formula & symmetry & system & functional & remark & result \\
\hline
Ru5Ni2 & R-3m & (11-20) surface, 4.0 Å film & HSE & doubtful: it includes the strain energy of another functional's geometry & surface energy 2.74 J/m² \\
Ru1 Ta3 & No. 225 & neutral tantalum-on-ruthenium antisite defect ($\mathrm{Ta_{Ru}}$), 32-atom supercell & GGA-PBEsol & - & density of states within about 0.4 eV of the Fermi level 0.655 states/eV per atom \\
Sn1 Te2 Y3 & No. 12 & bismuth incorporated on the yttrium sublattice ($\mathrm{Bi_{Y}}$) (site 2 of 2), 1 of 15 replaced & LDA & - & density of states within about 0.4 eV of the Fermi level 0.354 states/eV per atom \\
Al1 La1 Te2 & No. 6 & - & r²SCAN & - & lattice constant a 4.519 Å; lattice constant b 4.423 Å; lattice constant c 6.360 Å \\
Mo2 Nb1 S8 V1 & No. 8 & - & r2SCAN+rVV10 & - & density of states within about 0.4 eV of the Fermi level 0.498 states/eV per atom \\
Fe7 Ga3 & No. 2 & zinc incorporated on the gallium sublattice ($\mathrm{Zn_{Ga}}$) (next to 12 Fe), 1 of 9 replaced & GGA-PBEsol & - & lattice constant a 3.649 Å; lattice constant b 5.090 Å; lattice constant c 6.755 Å; mean distance from the doped site to its 12 nearest neighbours 2.545 Å; change in volume per atom -0.146 % \\
PdZn2F6 & P-31m & neutral H interstitial, 27-atom cell & HSE & doubtful: a missing or small moment may come from starting with too little spin, or none & density of states within about 0.4 eV of the Fermi level 0.260 states/eV per atom \\
perovskite calcium metastannate & - & niobium incorporated on the tin sublattice ($\mathrm{Nb_{Sn}}$), 1 of 8 replaced & GGA-PBEsol & - & substitution energy -2.66 eV \\
Ag3 Hg2 In3 Se4 Te4 & No. 3 & - & r²SCAN & - & formation energy -0.38 eV per atom \\
F2 Si1 Ti2 & No. 164 & - & r2SCAN+D3(BJ) & - & density 4.288 g/cm³; mean distance to the nearest neighbour 2.197 Å; mean distance from Si to its 6 nearest neighbours 2.672 Å \\
Fe1 Pd1 Sb4 & No. 14 & - & r²SCAN & - & lattice constant a 6.320 Å; lattice constant b 6.423 Å; lattice constant c 6.474 Å; density 8.237 g/cm³; mean distance to the nearest neighbour 2.537 Å; β of the conventional cell 95.03 ° \\
PdAg & P-6m2 & (11-20) surface, 8.4 Å film & GGA-PBEsol & doubtful & density of states within about 0.2 eV of the Fermi level 0.760 states/eV per atom \\
Ni4Al & Imma & - & HSE & - & density of states within about 0.2 eV of the Fermi level 0.329 states/eV per atom; spin polarisation near the Fermi level -19.54 %; largest spin moment on one atom 0.759 μB \\
Al3 Au7 & No. 186 & neutral aluminum-on-gold antisite defect ($\mathrm{Al_{Au}}$) (12-fold site), 40-atom simulation cell, Al-rich chemical potentials & PET-MAD-S 1.6 (machine-learned potential) & - & formation energy -0.15 eV \\
Hf5 Zn3 & No. 123 & neutral zinc vacancy defect ($\mathrm{Vac_{Zn}}$) (8-fold site), 32-atom supercell & r2SCAN+SOC & - & density of states within about 0.4 eV of the Fermi level 0.613 states/eV per atom \\
TaWC2 & - & (11-20) film, about 7 Å thick, with Ti for the outermost Ta & r²SCAN & - & net magnetic moment 0.07 μB per atom \\